Simulation summary

At the PBE level, the tantalum cobalt boride TaCoB2 in Pnma shows a formation energy of -0.6 eV per atom.